Computed values

* Sr3Y2O6 in I4/mmm: HISS+SOC calculated lowest direct band-gap energy E_dir 5.140 eV
* ordered Ga0.5Al0.5N in No. 59, -3% biaxial strain in the (100) plane, other dimensions held: evGW0@PBEsol calculated lowest direct band-gap energy E_dir 4.161 eV
* Zn3CdO2S2 in No. 5, +3% biaxial strain in the (001) plane: HSE06 hybrid DFT calculated lowest direct band-gap energy E_dir 2.016 eV, strain energy E_s 10.41 meV atom⁻¹, average in-plane stress (tensile positive) 3.341 GPa
* Zn2STe in P-4m2: HSE06 hybrid DFT calculated lowest direct band-gap energy E_dir 1.873 eV
* Na2RuO2Cl4 in No. 139: evGW@r²SCAN calculated lowest direct band-gap energy E_dir 4.843 eV
* LaGaSe2 in P21, +2% biaxial strain in the (001) plane: HSE06 hybrid DFT calculated lowest direct band-gap energy E_dir 1.339 eV, strain energy E_s 7.356 meV atom⁻¹, average in-plane stress (tensile positive) 2.280 GPa
* CsCuGe2 in No. 131: RS-DDH calculated lowest direct band-gap energy E_dir 1.589 eV
* PbZnSeTe in No. 156, on the lattice of CdZnSeTe: r2SCAN meta-GGA calculated lowest direct band-gap energy E_dir 0.946 eV
* In2B3N5 in No. 119, at 2 GPa: DFT (PBEsol) calculated lowest direct band-gap energy E_dir 0.587 eV
* B2NP in No. 115, -1.5% biaxial strain in the (110) plane: RS-DDH calculated lowest direct band-gap energy E_dir 1.947 eV
* HfSn3SSe7 in P3m1: HSE06+D3(BJ) calculated lowest direct band-gap energy E_dir 1.608 eV
* CuHg2AlSe4 in I-42m: TPSSh calculated lowest direct band-gap energy E_dir 0.596 eV
* K2NaBi in No. 194, -3% biaxial strain in the (0001) plane: r²SCAN-L calculated lowest direct band-gap energy E_dir 0.218 eV
* YScGaN3 in No. 156, +0.5% uniaxial strain along [1-100]: ωB97X calculated lowest direct band-gap energy E_dir 7.632 eV
* Zn2SiO4 (zinc silicate) in No. 121, -0.5% uniaxial strain along [001]: LDA+U calculated lowest direct band-gap energy E_dir 4.152 eV [observed: unstrained Zn2SiO4 (willemite, R-3): band gap = 5.4 eV]
* Ca3Tl3SeS2Cl3 in Cm: DD-r²SCANH calculated lowest direct band-gap energy E_dir 4.261 eV